DFT results

r²SCAN+rVV10 gives MoAs (P-6m2) a ρ of 8.86 g/cm^3, an energy relative to competing phases of 28 meV/atom, a cohesive energy of 4.83 eV/atom and a Fermi-level density of states of 0.41 per eV per atom.

r²SCAN+rVV10 gives AgMgGaSe₃ (Cm) a bulk elastic modulus of 56 GPa.

DD-r²SCANH with spin-orbit coupling gives Tl₂TeS₄ (C2/m) a DD-r2SCANH minimum direct gap minus fundamental gap of 0.45 eV.

DFT (PBEsol) predicts that Ti₃N₂ (R-3c) has an E_form of -1.63 eV/atom.

BEEF-vdW, on RPBE's structures predicts that the (110) surface of ErNiCu (Imma) has a BEEF-vdW-computed energy of adsorption for OH of -2.17 eV, a BEEF-vdW chlorine adsorption energy E_ads of -2.56 eV and a ΔE_Cl* − ΔE_OH* (BEEF-vdW) of -0.39 eV.

DFT (r2SCAN) gives a (201)-oriented Fe₂Co₅Be surface (Pbam) an E_surf of 2.48 J/m2.

hybrid DFT (HSE06) gives TaAg₈Ge₇Si₈P₂₄ (Cm) a calculated band gap of 0.37 eV.

BEEF-vdW predicts that Fe₅Al₆ (I4/mmm) has a net spin moment of 0.00 μ_B/atom.

DFT (r2SCAN) predicts that a (110)-oriented FeCo₂B surface (Pnma) has an oxygen adsorption energy calculated with the r²SCAN functional of -1.123 eV.

DFT (r2SCAN) gives spinel MgMn₂O₄ (I4₁/amd) a G-modulus of 59 GPa and an E of 156 GPa.

r²SCAN+rVV10 predicts that the (105) surface of Sc5As4Te (Immm) has an E_surf of 0.82 J/m2.

r²SCAN+U predicts that Cu₂NiTeO₆ (Ibca) has an E_form of -1.06 eV/atom.

DFT (PBEsol) predicts that Hf6CN2 (P-31m) has a G-modulus of 58 GPa and an E of 157 GPa.

RPBE predicts that a (111)-oriented Pd₄GeSb surface (Pnma) has an E_surf of 0.71 J/m2.

RPBE predicts that the (111) surface of beta-MgPd3 (Pm-3m) (remark: on (111), next to Mg and Pd) has a DFT-RPBE O₂ dissociation barrier relative to the adsorbed molecule of 0.18 eV and a RPBE energy of O₂ fragments coadsorbed on neighboring sites of -2.26 eV.

DFT (r2SCAN) gives Mg₄Al₃Os(HPO₄)₄(PO₄)₄·8H₂O (P1) a G-modulus of 31 GPa and an E of 75 GPa.

r²SCAN+rVV10 gives the neutral V(Se) defect in RbSbSe₂ (P-1) (Se-rich) a formation energy of 1.44 eV.

DFT (r2SCAN) gives Y₃Ga₄ (Immm) a cell volume per atom of 22.6 A^3/atom.

DFT (r2SCAN) predicts that MgRh₆Si₄ (P-6m2) has a cell volume per atom of 14.0 A^3/atom.

DFT (r2SCAN) gives Pd₃Tl₂SeS (R3m) a cell volume per atom of 20.7 A^3/atom.

DFT (r2SCAN) gives the Hᵢ defect in LuAM (Lu₄Al₂O₉) a binding energy of a single interstitial H atom of -2.22 eV, a relaxation volume of one H interstitial of 0.9 Å³ and a change in the cell's net magnetic moment due to a single hydrogen interstitial of 1 μ_B.

DFT (PBEsol) predicts that the neutral v(N) defect in V₃GaN (Cmcm) has a net moment change per monovacancy (ΔM_vac) of 0.00 μ_B.

hybrid DFT (HSE06) gives 6H-Ba₄Ta₂O₉ (P6₃/m) a calculated E_g (direct) of 5.62 eV and a calculated band gap in the presence of spin-orbit coupling of 5.58 eV.

DFT (PBEsol) gives Ti₃PdZn₂ (P4mm) a cell volume per atom of 15.1 A^3/atom.